| Crystal | Case | Theory | Remark | Shortest adsorbate–surface F–Ti distance [Å] |
|---|---|---|---|---|
| CH3F adsorbed on bare TiN(100) | coverage 0.86 per nm², intact | vdW-DF2 | the program warned about an electronic state | 2.41 |
| atomic F adsorbed on bare anatase TiO2(101) | coverage 0.86 per nm² | r2SCAN+rVV10 | - | 1.76 |